Computed values

Q: What does ωB97M-V/SMD//B3LYP-D4 give for Al–O bond cleavage in Al(OH)$_{2}$(H$_{2}$O)-OAl(OH)$_{2}$(H$_{2}$O) (a cluster model of Al$_{2}$O$_{3}$) by Cl⁻ in aqueous solution (3 extra explicit H2O, [etchant] = 1 M, incoming ligand coordinates to the metal first) (remark: this method missed its lab check; includes the metal's uptake of water; the metal may hold too few waters; forms with a further bridge, which can be much lower, were left out)?
A: The Gibbs free energy of association of the separated reactants into the reactant complex at 25 °C is -7.1 kJ mol⁻¹, the relative Gibbs energy of TS1 (Al-Cl formation, 25 °C, separated reactants taken as zero) is 7.9 kJ mol⁻¹, the G(intermediate) − G(separated reactants) at 25 °C (bond intact, new non-aqua ligand on the metal) is 4.8 kJ mol⁻¹, the Gibbs free energy of TS2 (Al–O bond cleavage) relative to the separated reactants at 25 °C is 34.9 kJ mol⁻¹ and the ΔG$_{PC}$ relative to isolated reactants (T = 25 °C) is 19.4 kJ mol⁻¹.

Task: estimate the PBE0-D3(BJ)/SMD//B3LYP-D4 result for the reaction Si(GeH$_{3}$)F$_{2}$-H + F⁻ (Si-H cleavage, aqueous, SiGe cluster model) (1 M etchant, 3 more waters treated explicitly, associative channel) (remark: this method missed its lab check).
Answer: Gibbs free energy of association of the separated reactants into the reactant complex at 25 °C 46.6 kJ mol⁻¹, ΔG(INT1, adduct) at 25 °C relative to separated reactants -7.1 kJ mol⁻¹, Gibbs energy of the second transition state relative to the separated reactants (Si-O forms and Si-F breaks, 25 °C) 56.9 kJ/mol, G(INT2, adduct) − G(separated reactants) at 25 °C 23.8 kJ mol⁻¹, G$_{rel}$ of the 3rd TS (Si-F bond-forming step, T = 25 °C, zero at separated reactants) 67.4 kJ mol⁻¹ and Gibbs free energy of the third intermediate (adduct) relative to the separated reactants at 25 °C 22.8 kJ mol⁻¹